zinc-blende InP (110) surface, 12.6 Å thick film by GGA-PBEsol (remark: doubtful: it includes the strain energy of another functional's geometry) -> surface energy 0.69 J m-2; vs lab value: surface energy 0.86 J/m² ((110) face, fracture surface energy)